Calculated properties

Formula & Symmetry & System & measured & Functional & Remark & Result \\
\hline
KAlS$_2$ & C2/c & ISPIN = 1 & - & DFT-PBE & - & density ρ 1.92 g cm⁻³; cohesive energy 3.91 eV per atom \\
Ce$_2$Sb & I4/mmm & - & - & DFT (r2SCAN) & - & E$_f$ -0.99 eV per atom \\
SrAcCo$_2$O$_6$ & P4/mmm & - & - & DFT (r2SCAN) & - & volume 11.5 Å³ per atom \\
Ba$_2$Ca$_2$As$_2$Te & R$\bar{3}$m & - & - & G0W0 from r2SCAN (with r2SCAN's spin-orbit coupling added) & - & calculated lowest direct energy gap at the G0W0 level including spin–orbit interaction 2.74 eV; calculated minimum direct gap minus fundamental gap from G0W0 with spin-orbit coupling 0.25 eV \\
Fe$_4$F$_{13}$ & Cm & - & - & PBE+U & - & maximum local magnetic moment 4.02 μ_B; saturation magnetic polarisation J$_s$ 0.05 T; energetic preference for ferromagnetism over the lowest-lying alternative ordering -133 meV per magnetic atom \\
FeNb$_2$S$_4$ & Cc & - & - & r2SCAN+rVV10 & - & maximum local magnetic moment 3.17 μ_B; saturation magnetic polarisation J$_s$ 0.00 T \\
MnTi3N3 & P4/mmm & - & - & DFT (r2SCAN) & - & density ρ 5.61 g cm⁻³; decomposition energy ΔE$_d$ (compound minus competing phases) 51 meV atom⁻¹; cohesive energy 6.14 eV per atom; density of states at the Fermi level 0.50 per eV per atom \\
AgCr$_2$OF$_5$ & P4/mbm & - & - & r2SCAN+U & - & volume 12.4 Å³ per atom \\
ThRuGa & P$\bar{6}$2m & - & - & DFT (r2SCAN) & - & volume 20.1 Å³ per atom \\
Cd3MnTe4 & I-42m & - & - & r2SCAN+rVV10 & - & net spin moment 0.00 μB/atom \\
CsMgH$_3$ & R$\bar{3}$m & - & - & G0W0 from r2SCAN & - & minimum direct G0W0 band gap (r2SCAN starting point) 5.71 eV; direct QP gap minus fundamental QP gap (G_0W_0 from r2SCAN) 0.57 eV \\
Cs$_2$TeO$_3$ (cesium tellurite) & P$\bar{3}$ & - & - & hybrid DFT (HSE06) & - & calculated smallest direct gap 4.85 eV \\
ZrWSi & P4/nmm & - & - & DFT-PBE & - & calculated band-gap energy 0.00 eV \\
Ba$_3$HfNb$_2$O$_9$ & P$\bar{3}$m1 & - & - & DFT (r2SCAN) & - & E$_f$ -3.27 eV per atom \\
Ca$_2$Si$_5$N$_8$ & Cc & - & - & hybrid DFT (HSE06) & - & net spin moment 0.00 μB/atom \\
TaV4Mn5 & I4/mmm & - & - & DFT (r2SCAN) & - & volume 13.5 Å³ per atom \\
Li2CaSiO4 & I-42m & compare: mixture & - & RPBE against the same mixture & - & RPBE energy relative to the mixture of competing phases 4 meV atom⁻¹ \\
Sc$_3$Pt$_3$Sn$_2$ & P6$_3$/mcm & - & - & DFT (r2SCAN) & - & net spin moment 0.00 μB/atom \\
LuAgSe2 & P-421m & - & LuAgSe2 (orthorhombic, AgErSe2 type, P212121): density 7.64 g/cm³ (X-ray density) & r2SCAN+rVV10 & - & density ρ 7.90 g cm⁻³; decomposition energy ΔE$_d$ (compound minus competing phases) 0 meV atom⁻¹; cohesive energy 4.63 eV per atom \\
PbCl$_2$ (lead chloride) & P3 & - & - & r2SCAN+rVV10 & - & net spin moment 0.00 μB/atom \\
Fe$_2$VF$_6$ & P4$_2$/mnm & - & - & r2SCAN+rVV10 & - & conduction-band-edge exchange splitting ΔE$_{ex}$ 0.00 eV \\
NaMnGeO4 & Pnma & - & - & r2SCAN+U+rVV10 & the magnetic order is undecided & maximum local magnetic moment 3.30 μ_B; saturation magnetic polarisation J$_s$ 0.60 T; energetic preference for ferromagnetism over the lowest-lying alternative ordering 1 meV per magnetic atom \\
Cu$_2$CoI$_4$ & P$\bar{4}$2m & - & - & r2SCAN+U+rVV10 & - & maximum local magnetic moment 2.54 μ_B; saturation magnetic polarisation J$_s$ 0.00 T; energetic preference for ferromagnetism over the lowest-lying alternative ordering -8 meV per magnetic atom \\
beta-bismuth tetratitanate & - & - & - & DFT (r2SCAN) & - & net spin moment 0.00 μB/atom \\
Li5AgBi2 & I-42d & - & - & DFT-PBE & - & E$_f$ -0.46 eV per atom \\
Zr$_2$Pd$_2$In & P4$_2$/mnm & - & - & DFT (r2SCAN) & - & E$_f$ -0.73 eV per atom \\
Tl2SnSe2 & P-3m1 & - & - & r2SCAN+rVV10 & - & bulk modulus B 28 GPa \\
Au2PS2 & C2/m & - & - & r2SCAN+rVV10 & - & E$_f$ -0.10 eV per atom \\
Sr2MnGeO6 & Fm-3m & - & - & r2SCAN+U & - & E$_f$ -2.52 eV per atom \\
V$_5$W$_5$Ge$_2$C$_8$ & R3m & ISPIN = 1 & - & DFT (r2SCAN) & - & density ρ 10.92 g cm⁻³; cohesive energy 6.91 eV per atom; density of states at the Fermi level 0.384 per eV per atom \\
Mn$_4$Fe$_2$BeSi$_2$ & Amm2 & - & - & DFT-PBE & - & maximum local magnetic moment 2.38 μ_B; saturation magnetic polarisation J$_s$ 1.01 T; abs((N_↑ − N_↓)/(N_↑ + N_↓)) at E$_F$ 35 %; energetic preference for ferromagnetism over the lowest-lying alternative ordering 38 meV per magnetic atom \\
(PH$_3$S)(PH$_3$Se) & P2$_1$ & - & - & r2SCAN+D4 & - & E$_f$ -0.05 eV per atom \\